{"compound": "CH3C(CH2)O(a) → CH3CCH2(a) + O(a) on the Mo(110) facet", "method": "rev-vdW-DF2", "C-O distance in the transition state (breaking bond) [Å]": 1.82, "magnitude of the transition state's imaginary frequency (rigid slab) [cm-1]": 539, "net Bader charge on the adsorbate in the transition state [e]": -1.42, "zero-point correction to the forward barrier [eV]": -0.09}
{"compound": "CH3NCH2O(a) → CH3NCH2(a) + O(a) on the Cu(111) facet", "method": "rev-vdW-DF2", "C-O distance in the transition state (breaking bond) [Å]": 1.74, "magnitude of the transition state's imaginary frequency (rigid slab) [cm-1]": 354, "net Bader charge on the adsorbate in the transition state [e]": -0.97, "zero-point correction to the forward barrier [eV]": -0.07}